Calculated properties

According to HSE06@PBE, hexagonal MgS (magnesium sulfide) (P63mc) has a calculated VBM–CBM gap of 4.49 eV.
According to MACE-MPA-0 (machine-learned potential), PtNi3Si4 (Pm) has an enthalpy of formation of -0.54 eV atom⁻¹.
At the DFT (PBEsol) level, Y2Ti2O5S2 (I4/mmm) (at 4 GPa) shows a mean atomic volume of 14.2 Å^3/atom.
At the MACE-MPA-0 (machine-learned potential) level, SiGe7 (P3m1) shows a lowest zone-center optical phonon frequency (negative if imaginary) of 58.33 cm^-1.
According to DFT-LDA, rock salt neodymium monotelluride has a net spin moment of 1.96 Bohr magnetons per atom.
According to PET-OMat-S (machine-learned potential), arsenopyrite-type cobalt diantimonide (+3% biaxial strain in the (001) plane) has a mean atomic volume of 21.2 Å^3/atom.
At the DFT (PBEsol) level, tetragonal ZrOS (zirconium oxysulfide) (I-4m2) shows an enthalpy of formation of -1.99 eV atom⁻¹.
At the PET-MAD-S 1.6 (machine-learned potential) level, cubic Pb2AsTaO6 (Fm-3m) shows a mean atomic volume of 13.7 Å^3/atom.
At the DFT (PBEsol) level, tetragonal ordered CdS0.5Se0.5 (P4/mmm) (remark: doubtful) shows a D(E) averaged from about 0.2 eV below to about 0.2 eV above E_F of 0.099 states/eV per atom.
At the vdW-DF level, hexagonal Mn6GaSn (P-6m2) (spins alternating (0001) planes) (remark: doubtful: it includes the strain energy of another functional's geometry) shows a total energy relative to the ferromagnetically initialized calculation of -95.78 meV per Mn atom.
At the PBE+U level, cubic strontium stannate (Pm-3m) shows a m_e* of 0.20 m_e.
According to PBE+U, SbVNbO6 (P-1) has an a-axis lattice constant of 4.927 Å, a b of 5.568 Å and a unit-cell edge length c of 8.687 Å.
At the SevenNet-l3i5 (machine-learned potential) level, trigonal PtAu3Bi2Sn2 (P3m1) (at 1 GPa) shows a mean atomic volume of 24.2 Å^3/atom.
According to DFT (PBE), orthorhombic Cs3Cl2Br (Immm) has a m_e* of 0.41 m_e.
According to HSE06@PBE, SiS2-type beryllium bromide has a calculated VBM–CBM gap of 6.53 eV.
According to DFT (PBEsol), Ru3WO8 (R-3) (+1.6% biaxial strain in the (0001) plane) has a (0001) out-of-plane strain of -1.632 %.